diamond cubic Si in Fd-3m, B on Si's site next to N on Si's site, net spin 0 μB at charge 0 and 1 μB at charge -1
functional: DD-r2SCAN
remark: such barriers missed their lab check, and real ones can be far lower
classical thermal barrier for electron capture from the 1D configuration-coordinate model, starting charge state 0: 0.36 eV
electron capture barrier from Marcus theory (initial charge state 0): 0.12 eV
hole capture barrier from Marcus theory (initial charge state -1): 2.18 eV

amorphous silicon oxycarbide with 9% C and no H (modelled as Si42C10O64), reaction Si-O + H2S → Si-SH + H-O of one molecule with one Si-O bond, at one 1.66 Å bond picked as typical, with the attacked Si bonded to 3 O and 1 C, and the leaving O to 2 Si at an angle of 129° to the bond
functional: r2SCAN on r2SCAN+rVV10 geometries
remark: the same calculation in r2SCAN+rVV10 missed its lab check on reaction energies; the glass is a bond-switching model; other bonds change too
ΔE_rxn (vs. free molecule + empty glass, negative = favourable): 2.17 eV

β-Si₃N₄ (0001) surface without adsorbates, F atom (in F3Si; bonded to Si; one of 2 alike) of reacted SiF4 (split into F3Si (on N and Si) and F (on Si)), coverage 0.67 per nm²
functional: PBEsol ΔSCF on r2SCAN+rVV10 geometries
remark: not checked against measurements; the surface is metastable, as it has a lower form; other products may be lower
ΔBE(F 1s) vs. F bonded to Si in SiF₄(g): -1.41 eV

gas-phase dissociation La(NH2)(OiPr)2⁻ → La(OiPr)2⁻ + NH2
functional: ωB97M-V//ωB97X-D3(BJ)
remark: not checked against measurements
energy change on dissociation at 0 K: 3.57 eV

slab of Ge(111) whose top-layer atoms are each capped with one H, etch step (*Ge)GeF3 + HF(g) + NH3(g) → *GeH + GeF4(g) + NH3(g) (HF breaking the last Ge-Ge back bond, with NH3 as the proton's relay; once the site has reacted with 2 HF), 1.25 nm² cell
functional: HSE06-D3(BJ)//r2SCAN+rVV10
remark: its k-points omit Γ, so the gap may be too wide; the saddle covers only a later part of the step
calculated band gap of the thin slab at the transition state, including surface states: 1.32 eV

amorphous InGaO_x (In/Ga = 1/5), Ga atom (neighbours O at 1.83, 1.85, 1.89 and 1.97 Å; nearest metal Ga at 2.99 Å; 4.15 Å from the defect) at an O vacancy holding one H (charge 0; as H on metal; the missing O was bonded to 1 In and 2 Ga; nearest metals Ga at 1.9 Å, In at 2.2 Å, Ga at 2.3 Å, Ga at 3.1 Å and Ga at 3.5 Å)
functional: r²SCAN
remark: not checked against measurements; a learned potential made the glass; this method's Ga and In couplings were 30 to 70% too small in two measured radicals; the isotropic part lacks core polarization; this form is never the stable one in HSE06
isotropic component of the ⁶⁹Ga hyperfine coupling tensor: 447 MHz
⁶⁹Ga hyperfine tensor principal component with the smallest absolute value: 424 MHz
gallium-69 principal hyperfine parameter A of intermediate magnitude: 426 MHz
principal ⁶⁹Ga HFCC (largest in magnitude): 491 MHz

Si-C bond rupture in the SiF₃-C₆H₅ model cluster by acid hydrolysis with H₃O⁺(aq), representing a pristine or plasma-processed low-k film, 3 further explicit waters, etchant at 1 mol/L, an alternative to the lowest path found, associative path
functional: ωB97M-V/SMD//B3LYP-D4
remark: this method missed its lab check; probably too high, as the hydronium must stay beside the bond
activation free energy at 25 °C (largest rise from the reactants or any earlier minimum): 153.0 kJ/mol

a regular Si-O bond near the interface of HfO2/SiO2 on Si0.75Ge0.25(001) strained to Si, 0.5 Å into the amorphous SiO2 from interface 1, the upper (001) face of Si0.75Ge0.25 against SiO2, total charge 0, reaction: Si-O + HCl → Si-Cl + H-O
functional: HISS
remark: one path at one site in one model; an end point may not be fully relaxed; not checked against measurements
ΔEIS vs. neutral site + HCl(g): 0.72 eV
relative energy of the transition state (zero: separated neutral site and HCl gas molecule): 1.45 eV
final-state energy on the reaction path, measured from the unreacted neutral site and isolated HCl: 0.63 eV

one zirconium atom on an unsupported 1H-phase MoTe₂ monolayer with one tellurium vacancy on the upper side, where it lands from above
functional: r2SCAN+rVV10
remark: this method missed its lab check
z coordinate relative to the sheet's mid-plane: 1.96 Å

α-cristobalite SiO2(101) with 4.9 single silanols per nm², band of the antisymmetric C-H stretch of CH3 bonded to Si (6 modes per cell) at the reacting site after the step Hf-O-H* + SiMe3(NMe2) → Hf-O-SiMe3* + HNMe2 (earlier: HfCl4 binds at O-H and loses Cl as HCl, then H2O replaces the grafted group's Cl with OH, releasing HCl (three times)), 1.6 nm² cell
functional: GGA-PBEsol
remark: not checked against measurements; another conformer than in r2SCAN+rVV10; a dipole slope is far from the other methods'; the product may have lower forms
IR intensity per cell with the field normal to the surface: 48 km/mol

gas-phase protolysis Pt(CH3)2(cod) + CH3CH(CH3)OH → Pt(CH3CH(CH3)O)(CH3)(cod) + CH4, cod: 1,5-cyclooctadiene
functional: transition-state theory with Eckart tunneling on r2SCAN-D4//ωB97X-D3(BJ)
remark: the same calculation in ωB97M-V missed its lab check on rates
decadic logarithm of the reaction rate constant in cm³ per molecule per second at 100 °C in the high-pressure limit: -30.4
decadic logarithm of the reaction rate constant in cm³ per molecule per second at 200 °C in the high-pressure limit: -27.6
decadic logarithm of the reaction rate constant in cm³ per molecule per second at 300 °C in the high-pressure limit: -25.7
decadic logarithm of the reaction rate constant in cm³ per molecule per second at 400 °C in the high-pressure limit: -24.3

the aqueous cleavage of the Si-N bond of Si(CH3)3-NHSiH3 (a cluster model of SiCN) by F⁻ with NH4⁺, 3 further explicit waters, etchant at 1 mol/L, its parts already together, associative path
functional: PBE0-D3(BJ)/SMD//B3LYP-D4
remark: this method missed its lab check
free energy of the pre-reaction complex with respect to the isolated reactants at 25 °C: 20.2 kJ/mol
G(TS1) − G(separated reactants) for Si–F formation at 25 °C: 76.4 kJ/mol
Gibbs free energy of the intermediate (adduct) relative to the separated reactants at 25 °C: 52.3 kJ/mol
ΔG of the product complex vs. separated reactants (25 °C): 7.0 kJ/mol

amorphous In-Ga oxide (In:Ga = 3:1), In atom (bonded to 5 O at 2.00 to 2.25 Å), defect-free, quenched sample 5
functional: HSE06 on r2SCAN geometries
remark: such values missed their lab check, which had only other elements; a learned potential made the glass
nuclear quadrupole interaction constant C_Q(¹¹⁵In): 339 MHz

In-Ga-Zn oxide (amorphous, 2:1:3 metal atomic ratio), O atom (bonded to 2 In and 2 Zn; 3.47 Å from the defect) at an O vacancy holding one H (charge +1; as H on metal; the missing O was bonded to 2 In, 1 Ga and 1 Zn; nearest metals Ga at 1.7 Å, In at 2.2 Å, In at 2.5 Å, Zn at 2.5 Å and Ga at 3.2 Å)
functional: LAK on r2SCAN geometries
remark: such values missed their lab check; a learned potential made the glass
oxygen-17 quadrupolar coupling C_Q: -2.32 MHz

pristine (110) surface of rutile SnO₂, ordered monolayer of the amine C8H19N (R-NH2 → RNH2*, R = octyl)
functional: rev-vdW-DF2
remark: not checked against measurements; sensitive to the slab's thickness; a small difference, which magnifies errors; at one density or more, not every molecule is bonded to the surface
grafting energy per additional molecule between grafting densities of 3.11 and 4.66 nm⁻² (negative = favourable): -0.9 eV

interstitial H in amorphous In-Nb oxide (In:Nb = 5:1), charge -1, with H bonded to In at 1.74 Å, In at 2.03 Å, and 2.53 Å from the nearest O
functional: r²SCAN
remark: a learned potential made the glass; this method's wavenumbers just missed their lab check
highest harmonic vibrational frequency of H: 1751 cm-1
net charge on H by Bader partitioning: -0.40 e

clean Mo(110), band of the antisymmetric Mo-N stretch of NH bonded to three Mo (the lower in wavenumber of 2 such; one mode per cell) at the reacting site after the step NH2* → NH* + H* (earlier: NH2 is adsorbed alone), 1.1 nm² cell
functional: GGA-PBEsol
remark: not checked against measurements; the product may have lower forms
IR intensity per cell with the field normal to the surface: 0.0 km/mol

gas-phase protolysis Co(acac)2 + CH3CH(CH3)OH → Co(CH3CH(CH3)O)(acac) + Hacac, Hacac: acetylacetone (enol), acac: acetylacetonate
functional: collision-limit rate theory on PBE0-D3(BJ)//ωB97X-D3(BJ)
remark: the same calculation in ωB97M-V missed its lab check on rates; no saddle was found, and the real rate may be far lower
log10 of an upper limit on the rate constant (cm³ molecule⁻¹ s⁻¹) at 100 °C in the high-pressure limit: -23.8
log10 of an upper limit on the rate constant (cm³ molecule⁻¹ s⁻¹) at 200 °C in the high-pressure limit: -20.4
log10 of an upper limit on the rate constant (cm³ molecule⁻¹ s⁻¹) at 300 °C in the high-pressure limit: -18.2
log10 of an upper limit on the rate constant (cm³ molecule⁻¹ s⁻¹) at 400 °C in the high-pressure limit: -16.7

the reaction NbF5* → NbF4* + F* on Si-terminated NbSi2(10-12) precovered with 5.2 I per nm², 1.53 nm² cell
functional: RPBE//rev-vdW-DF2
remark: the saddle is mainly another motion than the bond's breaking; it binds differently on the clean surface
TS energy shift, covered minus clean surface, gas-referenced: -0.30 eV

magnesium and zirconium co-doped AlN, hexagonal BN-like polymorph with planarity enforced, 8.33% and 8.33% of cation sites respectively, clamped to the wurtzite phase's (0001) plane at 0% biaxial strain, one quasi-random Al40Mg4Zr4N48 cell
functional: r²SCAN
remark: not checked against measurements
cell length a: 3.178 Å
c lattice parameter: 4.508 Å

interstitial H close to the a-Al₂O₃/(-201)-oriented β-Ga₂O₃ interface, 0.2 Å into the β-Ga2O3 from interface 1, bonded to 1 O at charge +1, bonded to 3 Al at charge -1
functional: HISS
remark: one site in one model; its depth differs with its charge; the same calculation in HSE06 missed its lab check
(+1/-1) charge-state transition level above the valence-band edge of β-Ga₂O₃: 5.19 eV

one Cd atom on suspended single-layer 1H-WS₂ with a vacancy cluster of one W plus its six nearest-neighbour S atoms
functional: HSE06+rVV10 on r2SCAN+rVV10 geometries
remark: the same calculation in r2SCAN+rVV10 missed its lab check; the empty opening is metastable
E_bind at the most favourable binding site, free-atom reference, positive when bound: 4.38 eV
energy relative to an adatom on the pristine sheet at its deepest site: -4.15 eV

In-Ga-Zn oxide (amorphous, 1:4:1 metal atomic ratio), O atom (bonded to 2 In and 1 Ga; 3.32 Å from the defect) at interstitial H (charge -1; as a hydroxyl; nearest metals Ga at 2.4 Å, Ga at 2.6 Å, Zn at 2.7 Å, Ga at 2.8 Å and In at 3.0 Å)
functional: r²SCAN
remark: not checked against measurements; a learned potential made the glass; it may ionize in a larger cell; metals trap two of the electrons, and in HSE06 such forms are almost never as stable as charge +1; without the cell's charged background, about 0.2 eV higher per unit of positive charge; with the core hole its sign may differ
initial-state ΔBE(O 1s) vs. the O mean in the defect-free film: -0.55 eV
O 1s binding energy shift without final-state effects, relative to the same atom in the absence of the defect: -0.78 eV

interstitial O near the interface of SiO2 on 4H-SiC(1-100), 5.5 Å into the 4H-SiC from interface 2, bonded to 1 C + 1 Si at charge 0, bonded to 4 Si at charge -2
functional: HSE
remark: one site in one model; this method missed its lab check
a_iso (29Si, atom with the most spin, q = -1): -85.5 MHz

MoH adsorbate on a Mo/Si-terminated (110) slab of tetragonal MoSi₂
functional: r2SCAN+rVV10//rev-vdW-DF2
remark: the same calculation in rev-vdW-DF2 missed its lab check
formation energy relative to Mo(s) and H₂(g): 1.39 eV

outward sulfur transport at the (110)-oriented niobium surface, 1.6 S atoms/nm², from its most stable site 2.15 to 4.3 Å deep to that up to 2.15 Å deep
functional: BEEF-vdW on rescaled rev-vdW-DF2 geometries
remark: not checked against measurements
energy barrier for the entire pathway, neglecting zero-point vibrational energy: 1.60 eV

corundum-type gallium oxide, interstitial Ar, in the growth that favours it most, with chemical potentials relative to the elements of 0 eV for Ar
functional: r2SCAN with HSE06 band edges
remark: a lower state may be missing; not checked against measurements
formation energy at the VBM for charge state +2: 4.79 eV
formation energy at the VBM for charge state +1: 7.43 eV
formation energy at the VBM for charge state 0: 9.54 eV
E_form (EF at midgap): 9.43 eV

cubic yttrium oxide in Ia-3, pair made of Zr substituting for Y and Hf substituting for Y, charge +1, spin 1/2, on the Y site with 6 O at a mean 2.28 Å and the Y site with 6 O at a mean 2.28 Å, about C1 symmetry, nucleus: Y with 6 O at 2.24 to 2.36 Å, 3.83 Å from the atom with the most spin
functional: HSE
N↑ − N↓ in the atom's Voronoi cell: 0.084 electrons
spin-up minus spin-down s occupation in the atom's PAW sphere: 0.002 electrons
p-orbital spin population in the atom's PAW sphere: 0.012 electrons
Nd↑ − Nd↓ in the atom's PAW sphere: 0.042 electrons
f component of the site's PAW-sphere spin magnetisation: 0.004 electrons

HZO (HfZrO₄) in Pc, Au substituting for Hf, net spin 1 μB at charge -2 and 0 μB at charge -3
functional: DD-r2SCAN
remark: it has rearranged away from the named sites; such values missed their lab check
vertical emission energy for radiative electron capture at charge state -2: 1.15 eV
vertical optical transition energy for electron ionization at q = -3: 4.38 eV

excess Rh atom in non-crystalline Al₃O₃N, charge +1, mean over cells
functional: r²SCAN
remark: a learned potential made the glass
Q_Bader(Rh) at the initial minimum of the migration path: 0.05 e
total magnetisation at the starting point of the migration path: 0.0 μB
nearest-neighbor distance of Rh in the initial state of migration: 2.08 Å
strain energy of the glass in the initial state of migration: 2.44 eV

bare TiN(100), band of the antisymmetric Si-C stretch of CH3 bonded to Si (mixed with the rock of CH3 bonded to Si; N-Si stretch of Si bonded to three C and N; the higher in wavenumber of 2 such; one mode per cell) at the reacting site after the step SiMe3Cl → SiMe3* + Cl*, 1.2 nm² cell
functional: r2SCAN+rVV10
remark: the product may have lower forms
average length of the stretching bonds: 1.886 Å
Cartesian spring constant between the bonded atoms along the internuclear axis: 13.0 eV/Å²
participation of the named motion in the band: 24 %

Nb-O bond breaking by OH⁻(aq) in Nb₂O₅ modeled as a NbO(OH)₂-ONbO(OH)₂ cluster, 3 further explicit waters, etchant at 1 mol/L, hydrolysis
functional: LC-ωPBE-D3(BJ)/SMD//B3LYP-D4
remark: this method missed its lab check; rough, as its top isn't a saddle; the metal has fewer neighbors than in many solids, so may react far more easily than its film; the metal may hold too few waters; ωB97M-V's barriers on metals are below measured ones; forms with a further bridge, which can be much lower, were left out
activation free energy at 25 °C (largest rise from the reactants or any earlier minimum): 25.1 kJ/mol
log₁₀(k_TST/s⁻¹) per bond (25 °C, [etchant] = 1 M): 8.4